[transition-state theory on RPBE//r2SCAN+rVV10] Si(111) with a monolayer of H (one on each outermost Si atom), etch step (*Si)GeI3 → *SiI + GeI2(g) (GeI2 leaving), in-plane cell area of 1.15 nm² (remark: r2SCAN+rVV10 missed its lab check on barriers): lg(k/s⁻¹) for surmounting the energy barrier at 25 °C = -1.1, lg(k/s⁻¹) for surmounting the energy barrier at 250 °C = 4.8, lg(k/s⁻¹) for surmounting the energy barrier at 600 °C = 8.0
[transition-state theory on HSE06-D3(BJ)//r2SCAN+rVV10] Si0.5Ge0.5(100)-(2×1), with one H on each dimer atom, etch step (*Ge)(*GeH)(*Si)SiH + H2O(g) + H2O(g) → (*Ge)(*GeH)(*Si)Si(OH) + H2(g) + H2O(g) (H2O replacing H, with a second H2O as the proton's relay), at a site where one Si atom starts bonded to H at 1.49, Si at 2.36, Ge at 2.40, Ge at 2.45 Å, 1.22 nm² cell (remark: r2SCAN+rVV10 missed its lab check on barriers; one random arrangement of the alloy): base-10 logarithm of the forward rate constant in s⁻¹ at 25 °C, with the adsorbed state as the initial state = -7.9, base-10 logarithm of the forward rate constant in s⁻¹ at 250 °C, with the adsorbed state as the initial state = -0.2, base-10 logarithm of the forward rate constant in s⁻¹ at 600 °C, with the adsorbed state as the initial state = 3.7
[transition-state theory on HSE06-D3(BJ)//r2SCAN+rVV10] α-cristobalite SiO2(101) surface with a single-silanol density of 4.9 nm⁻², reaction O-H* + TaCl5 → O-TaCl4* + HCl (first ligand exchange), surface supercell of 1.63 nm² (remark: r2SCAN+rVV10 missed its lab check on barriers; the products lie above the transition state): base-10 logarithm of the rate constant (s⁻¹) at 100 °C, with the adsorbed state as the initial state = 6.4, base-10 logarithm of the rate constant (s⁻¹) at 200 °C, with the adsorbed state as the initial state = 7.7, base-10 logarithm of the rate constant (s⁻¹) at 300 °C, with the adsorbed state as the initial state = 8.5, base-10 logarithm of the rate constant (s⁻¹) at 400 °C, with the adsorbed state as the initial state = 9.1